Q: What does r²SCAN+rVV10//rev-vdW-DF2 give for the sublimation Mo2Cl10(s) → Mo2Cl10(g) (molecular crystal, space group C2/m, 3 formula units per primitive cell) (remark: the same calculation in rev-vdW-DF2 missed its lab check on differences between like compounds; the crystal's electronic state is unsure)?
A: The static sublimation energy (no vibrations) is 132.2 kJ/mol and the sublimation enthalpy at 298 K is 127.4 kJ/mol.

Q: What does GGA-PBEsol give for a single Mo adatom on Si(111), with one Cl on each top Si atom (remark: the same calculation in r2SCAN+rVV10 missed its lab check on metal adatoms)?
A: The adsorption energy from the free atom (negative if bound) is -4.626 eV.

Task: estimate the DD-RSH-CAM result for a platinum interstitial (Pt(i)) in alpha-GeTe (remark: a lower state may be missing; a further charge may be stable; this method missed its lab check).
Answer: only stable charge 0.00 e

Task: estimate the B3LYP-D4/C-PCM result for the first intermediate in the aqueous cleavage of the Si-Si bond of Si(OH)-Si under the dimer of a nine-atom cage cut from Si(100) and capped with H (a cluster model of silicon) by HF (3 further explicit waters, etchant at 1 mol/L, associative path; at this point: adduct).
Answer: Si-Si distance (bond to the leaving group) 2.493 Å, Si-F distance (new bond) 1.829 Å and angle between the new bond and the bond to the leaving group 177 degrees